First-principles data

crystal; symmetry; functional; result
As4SeS3Cl4; Cm; r2SCAN+D3(BJ); "mean distance from S to its 3 nearest neighbours 2.480 Å; mean distance from Se to its 3 nearest neighbours 2.575 Å"
PbZn3TeS3; Pm; HSE06; mean distance from S to its 3 nearest neighbours 2.428 Å